InAs (F-43m) with C on 1.56% of the In sites (2.8×10²⁰ cm⁻³), periodic array of neutral dopants, at the undoped r2SCAN+rVV10 lattice, site symmetry -43m by r²SCAN (remark: not checked against measurements) -> mean bond distance between the carbon atom and its first neighbours 2.145 Å, C off-center displacement 0.00 Å, mean radius R1 of the replaced atom's first coordination shell in the dopant-free host 2.634 Å